First-principles data

pristine NiSi(010) in the Pnma setting with b as the smallest lattice parameter, surface Ni atom (bonded to 4 Si, and to I and Hf of the adsorbate; 0.2 Å above the adsorbate-free surface's top heavy atom) beside reacted HfI4 (split into HfI2 (on Ni and Si), I (on Ni) and I (on Si)), θ = 0.89 nm⁻² by r²SCAN ΔSCF on r²SCAN+rVV10 geometries (remark: its lab check passed, but had no case like this; the thin slab distorts; the surface is metastable, as it has a lower form; other products may be lower) → core-level Ni 2p3/2 binding-energy shift (relative to the substrate's own line) -0.72 eV, initial-state part of the Ni 2p3/2 shift (relative to the substrate's own line) -0.69 eV, final-state (screening) part of the Ni 2p3/2 shift (relative to the substrate's own line) -0.03 eV
uncovered (111) face of aluminum, Ni atom (in C3NiO3; bonded to 3 C, and to 3 Al of the surface) of the adsorbed product of the step Ni(CO)4 → Ni(CO)3* + CO*, θ = 0.91 nm⁻² by RPBE ΔSCF on r²SCAN+rVV10 geometries (remark: not checked against measurements; the product may have lower forms; less sure for a transition metal in a compound) → core-level Ni 2p3/2 binding-energy shift (relative to Ni bonded to 4 C in gaseous Ni(CO)4, after adding the adsorbate-free surface's work function) -2.80 eV